DFT results

## CH3CH(CH3)OH adsorbed on Ru(0001) precovered with 1.3 cod per nm², 1.59 nm² cell, cod: 1,5-cyclooctadiene
rev-vdW-DF2 results
remark: this method missed its lab check on clean surfaces; the clean surface's cell may differ in width
change in adsorption energy relative to the clean surface (positive = weaker binding): 0.13 eV